First-principles data

1. wurtzite AlN [P6<sub>3</sub>mc, #186], S<sub>N</sub>-Mg<sub>Al</sub> associate, charge +1, spin 1/2, about Cs symmetry, nucleus: Al with 4 N at 1.87 to 1.90 Å, 4.63 Å from the atom with the most spin, mean of 2 alike: PBEsol on HSE06 geometries (remark: the isotropic part lacks core polarization) a<sub>iso</sub>(²⁷Al) -2.44 MHz, b(²⁷Al) = (A<sub>∥</sub> − A<sub>iso</sub>)/2 1.04 MHz
2. alpha-Al<sub>2</sub>O<sub>3</sub> [R-3c, #167], Tc<sub>Al</sub> center, charge +2, spin 1, about C1 symmetry, nucleus: Al with 6 O at 1.81 to 2.04 Å, 2.89 Å from the atom with the most spin: HSE (remark: the isotropic part lacks core polarization) a<sub>iso</sub>(²⁷Al) 8.46 MHz, b(²⁷Al) = (A<sub>∥</sub> − A<sub>iso</sub>)/2 1.06 MHz
3. monoclinic HfO<sub>2</sub>, Zr<sub>Hf</sub>-Al<sub>Hf</sub> associate, charge 0, spin 1/2, about C1 symmetry, nucleus: Al with 6 O at 1.85 to 2.12 Å, part of the defect, 2.12 Å from the atom with the most spin: PBEsol on HSE06 geometries (remark: a lower, rearranged state exists; the isotropic part lacks core polarization) a<sub>iso</sub>(²⁷Al) -15.1 MHz, b(²⁷Al) = (A<sub>∥</sub> − A<sub>iso</sub>)/2 0.47 MHz
4. rutile SnO<sub>2</sub>, Nb<sub>Sn</sub>-Al<sub>Sn</sub> associate, charge +1, spin 1/2, about Cs symmetry, nucleus: Al with 6 O at 1.90 to 2.17 Å, part of the defect, 2.03 Å from the atom with the most spin: PBEsol on HSE06 geometries (remark: the isotropic part lacks core polarization) a<sub>iso</sub>(²⁷Al) -14.6 MHz, b(²⁷Al) = (A<sub>∥</sub> − A<sub>iso</sub>)/2 0.44 MHz
5. bixbyite Y<sub>2</sub>O<sub>3</sub>, Al<sub>Y</sub>-Al<sub>Y</sub> associate, charge +1, spin 1/2, on the Y site with 6 O at a mean 2.28 Å and the Y site with 6 O at a mean 2.28 Å, about C1 symmetry, nucleus: Al with 5 O at 1.85 to 1.97 Å, part of the defect, 1.97 Å from the atom with the most spin: r2SCAN on HSE06 geometries (remark: a lower, rearranged state exists; the isotropic part lacks core polarization) a<sub>iso</sub>(²⁷Al) -20.9 MHz, b(²⁷Al) = (A<sub>∥</sub> − A<sub>iso</sub>)/2 0.70 MHz
6. HfZrO<sub>4</sub> [Pc, #7], W<sub>Hf</sub>-Al<sub>Zr</sub> associate, polar orthorhombic phase, Hf and Zr in alternate (001) planes, charge 0, spin 1/2, about C1 symmetry, nucleus: Al with 5 O at 1.81 to 2.06 Å, part of the defect, 3.86 Å from the atom with the most spin: DD-PBE0 on HSE06 geometries (remark: the isotropic part lacks core polarization) a<sub>iso</sub>(²⁷Al) 0.20 MHz, b(²⁷Al) = (A<sub>∥</sub> − A<sub>iso</sub>)/2 0.34 MHz